First-principles data

AlIn<sub>2</sub>ScN<sub>4</sub> (space group Cmmm, No. 65) was studied in GGA-PBEsol, where its electron effective mass m* equals 0.17 m_0.
Within HSE06 hybrid DFT, InLaS<sub>2</sub> (space group P6<sub>3</sub>/mmc, No. 194) is found to have an electron effective mass m* of 0.55 m_0.
CdBa<sub>2</sub>Sb<sub>2</sub> (space group Cmc2<sub>1</sub>, No. 36) was studied in rMGGAC, where its electron effective mass m* equals 0.36 m_0.
ZnBe<sub>4</sub>Se<sub>5</sub> (space group R3m, No. 160) was studied in r2SCAN meta-GGA, where its electron effective mass m* equals 0.36 m_0.
Zn<sub>2</sub>HgBeMg<sub>2</sub>S<sub>6</sub> (space group C2, No. 5) was studied in r2SCAN+D4, where its electron effective mass m* equals 0.25 m_0.
ZnHgS<sub>2</sub> (space group P3m1, No. 156) was studied in DFT-LDA, where its electron effective mass m* equals 0.07 m_0.
Within mBEEF, Ba<sub>2</sub>AsPS<sub>6</sub> (space group R3, No. 146) is found to have an electron effective mass m* of 0.39 m_0.
AlGa<sub>3</sub>P<sub>3</sub>Sb (space group Amm2, No. 38) was studied in r2SCAN meta-GGA, where its electron effective mass m* equals 0.31 m_0.
As2S2Te (space group R3m) was studied in vdW-DF2, where its electron effective mass m* equals 0.17 m_0.
RaCaPd2O6 (space group P3m1) was studied in GGA-PBEsol, where its electron effective mass m* equals 2.61 m_0.
Within OFR2, Zn<sub>2</sub>Mg<sub>3</sub>S<sub>4</sub>Te (space group P1, No. 1) is found to have an electron effective mass m* of 0.22 m_0.
Within DFT-LDA, PbCa<sub>2</sub>Cl<sub>6</sub> (space group C2/m, No. 12) is found to have an electron effective mass m* of 0.77 m_0.